When an F atom (bonded to Hf of the surface) of reacted CF2 (split into CF (on Hf and O) and F (on Hf)) on pristine monoclinic HfO₂(-111) (adsorbed at an areal density of 0.76/nm²) is calculated with r2SCAN+rVV10 (remark: other products may be lower), the F–Hf(surf) bond length is 1.94 Å and the z − z(top heavy atom of the adsorbate-free surface) is 0.6 Å.

When an F atom (bonded to Hf, and to Co of the surface; one of 2 alike) of intact adsorbed HfF4 on clean (0001) surface of cobalt (adsorbed at an areal density of 1.19/nm²) is calculated with r2SCAN+rVV10, the F-Hf bond distance is 2.01 Å, the F–Co(surf) bond length is 2.09 Å and the z − z(top heavy atom of the adsorbate-free surface) is 2.3 Å.